According to r²SCAN+D3(BJ), AlAuMg (space group Cmcm) has a calculated band gap of 0.00 eV.